Simulation summary

PET-MAD-S 1.6 (machine-learned potential) predicts that AlPPb2S6 (Fm-3m) (remark: without LO-TO splitting) has a highest optical phonon frequency at Γ of 369 1/cm.
PET-OMat-S (machine-learned potential) predicts that C3Si5 (Cm) (under biaxial strain of -0.8% in the (001) plane) has a strain energy E_s of 1.549 meV atom⁻¹ and a mean in-plane stress (negative in compression) of -2.359 GPa.